Calculations on Ag3Ru4Te8SBr (Pmn21) with r²SCAN+rVV10 yield a total magnetic moment per atom of 0.0 μB/atom.
With DFT-r2SCAN, we obtain for LiPd2Si (Fm-3m, cubic) a total magnetic moment per atom of 0.0 μB/atom.
Calculations on HoAuS2 (R-3m) with r²SCAN+rVV10 (remark: 4f moments left out) yield a total magnetic moment per atom of 0.0 μB/atom.
Calculations on PdS (P42/mmc, tetragonal) with DFT-r2SCAN yield a total magnetic moment per atom of 0.0 μB/atom.